Formula & Case & Theory & Remark & Result \\
\hline
amorphous InGaZnO$_{4}$ cooled from the melt at 3 K/ps & nearest metal to an H on metal at an O vacancy holding one H (charge -1; with two electrons trapped on metals) & r2SCAN ΔSCF & not checked against measurements; a learned potential made the glass; most sites may ionize in a larger cell; some sites include a lasting rearrangement of the glass; most sites are probably less stable than at charge +1 & Ga 2p binding energy shift scatter (1σ, 6 sites where the selected atom is Ga) 0.30 eV \\
hydroxylated α-cristobalite SiO$_{2}$(101) (single silanols, 4.9 OH/nm²) & F atom (bonded to Al; accepting an H bond from O; one of 2 alike) of intact adsorbed AlF3, areal coverage of 0.61 per square nanometer & r2SCAN on r2SCAN+rVV10 geometries & - & net Bader charge of the fluorine atom in the ground state -0.84 e; QTAIM charge of F in the presence of the core hole, including the hole's charge 0.01 e; core-hole-induced increase in the adsorbate's Bader electron count (overestimates CT) 0.09 \\